First-principles data

GaS in R-3m, no. 166 was studied in r2SCAN+D4, where its calculated excess of a free layer's least direct gap over its band gap equals 0.10 eV, its depth of a free layer's highest filled level below the vacuum's equals 6.43 eV, its step in the vacuum level across a free layer equals 0.00 eV, its calculated excess of a free layer's band gap over the crystal's equals 0.99 eV and its net moment of a free layer equals 0 μB per nm².